crystal	space group	functional	remark	result
GePS3	Pc, monoclinic	GGA-PBE	doubtful: it includes the strain energy of another functional's geometry	heat of formation -0.25 eV per atom
BiNaO6Sn2	P4mm, tetragonal	GGA-PBE	-	heat of formation -1.46 eV per atom
O5WZr	I4mm, tetragonal	WC	-	heat of formation -2.65 eV per atom
Heusler MnNi2Sb	-	r²SCAN	-	single-crystal elastic constant C12 145.7 GPa; single-crystal elastic constant C44 78.37 GPa; max. atomic spin moment ms 3.862 μB; Poisson's ratio (Voigt–Reuss–Hill average) 0.408